Computed values

Compound  Case  Functional  Computed widest gap near the Fermi level [eV]  Computed gap between filled and empty levels [eV]
CuAu-I In0.5Al0.5As  biaxially strained by +2% in the (001) plane  HSE06@PBE  1.027  1.027